Computed values

Within HSE06 with spin-orbit coupling, Pb3BiAuSeS4 (Cm) is found to have an Eg (HSE06+SOC) of 0.74 eV, a HSE06 spin-splitting energy ΔE at the VBM of 35 meV, a HSE06 k-linear spin-splitting coefficient at the VBM of 0.57 eV Å, a HSE06 Rashba fraction of the VBM spin texture of 92 %, a proportion of spin along one axis at the top of the valence band (HSE06 functional) of 70 % and a HSE06-calculated overall uniaxial share of spin polarisation at the valence band edge of 69 %.